Simulation summary

According to RPA@r2SCAN, ScAl2B3N6 (space group P31m) (remark: doubtful: it includes the strain energy of another functional's geometry) has an enthalpy of formation of -0.9 eV/atom.